DFT results

MACE-MPA-0 (machine-learned potential) run on Co5FeGa6 (Immm) (remark: without LO-TO splitting) finished: ω_max(Γ) = 253 1/cm